Crystal	System	Functional	Remark	Result
bare TiN(100)	surface Ti atom (bonded to 5 N, and to O of the adsorbate; level with the adsorbate-free surface's top heavy atom) beside the adsorbed product of the step CoCp(CO)2 → Co(C5H5)(CO)* + CO*, coverage 0.86 per nm²	r2SCAN ΔSCF on r2SCAN+rVV10 geometries	its lab check passed, but had no case like this; the product may have lower forms	Ti 2p3/2 CLS relative to the substrate component 0.32 eV; initial-state component of the Ti 2p3/2 binding energy shift with respect to the substrate line 0.41 eV; Ti 2p3/2 XPS shift due to final-state effects, measured from the substrate's own peak -0.09 eV
clean (101) face of TiO2 in the anatase structure	surface Ti atom (bonded to H and 5 O; 0.7 Å below the adsorbate-free surface's top heavy atom) beside the adsorbed product of the step SiH3* → SiH2* + H* (earlier: SiH3(NiPr2) dissociates at its bond to NiPr2), areal coverage of 0.86 per square nanometer	HSE06 ΔSCF on r2SCAN+rVV10 geometries	its lab check passed, but had no case like this; the product may have lower forms; less sure, as electrons probably drifted into a level that the hole pulls down; less sure for a transition metal in a compound	Ti 2p3/2 CLS relative to the substrate component -0.91 eV
bare Au(111)	Ti atom (in Cl3Ti; bonded to 3 Cl, and to 3 Au of the surface) of the adsorbed product of the step TiCl4 → TiCl3* + Cl*, coverage 0.86 per nm²	PBEsol ΔSCF on r2SCAN+rVV10 geometries	not checked against measurements; the real surface's full reconstruction is left out; the product may have lower forms; less sure for a transition metal in a compound	Ti 2p3/2 BE shift from Ti with 4 bonded Cl neighbors in TiCl4 vapor (WF of the adsorbate-free surface added) -3.77 eV
hydroxylated MgO(111), with 13.1 bridging OH per nm²	Ti atom (in Cl3Ti; bonded to 3 Cl, and to 3 O of the surface) of the adsorbed product of the step O-H* + TiCl4 → O-TiCl3* + HCl, coverage 1.09 per nm²	HSE06 ΔSCF on r2SCAN+rVV10 geometries	not checked against measurements; the product may have lower forms; less sure, as electrons probably drifted into a level that the hole pulls down; less sure for a transition metal in a compound	ΔBE(Ti 2p3/2) vs. gas-phase TiCl4 (reference Ti bonded to 4 Cl) -4.41 eV
clean (001)-oriented C54 TiSi2 surface	surface Ti atom (bonded to 8 Si, and to Cl of the adsorbate; 0.1 Å above the adsorbate-free surface's top heavy atom; one of 2 alike) beside reacted SnCl4 (split into Cl2Sn (on Si and Ti) and 2 × Cl (on Ti)), areal coverage of 0.64 per square nanometer	r2SCAN ΔSCF on r2SCAN+rVV10 geometries	its lab check passed, but had no case like this; the thin slab distorts; the surface is metastable, as it has a lower form; other products may be lower	Ti 2p3/2 CLS relative to the substrate component 0.91 eV; initial-state component of the Ti 2p3/2 binding energy shift with respect to the substrate line 1.14 eV; Ti 2p3/2 XPS shift due to final-state effects, measured from the substrate's own peak -0.23 eV
Ge(100)-(2×1):H,OH with one of each on every dimer and all OH along the same edge of the row	Ti atom (in Cl3Ti; bonded to 3 Cl, and to O of the surface) of the adsorbed product of the step O-H* + TiCl4 → O-TiCl3* + HCl, areal coverage of 0.78 per square nanometer	r2SCAN ΔSCF on r2SCAN+rVV10 geometries	not checked against measurements; the product may have lower forms; less sure, as electrons probably drifted into a level that the hole pulls down; less sure for a transition metal in a compound	ΔBE(Ti 2p3/2) vs. gas-phase TiCl4 (reference Ti bonded to 4 Cl) -3.07 eV; Ti 2p3/2 BE shift due to final-state effects, referenced to Ti with 4 bonded Cl neighbors in TiCl4 vapor -2.09 eV